Calculated properties

Z-phase CrNTa
functional: LDA
E_f: -1.04 eV per atom